## CoMnGaCrN4 (space group Pc)
r2SCAN meta-GGA results
largest local moment: 3.47 μ_B
magnetisation μ0M: 0.39 T
absolute spin polarisation at the Fermi level: 100 %
ferromagnetic stabilization energy relative to the lowest competing magnetic order: -198 meV per magnetic atom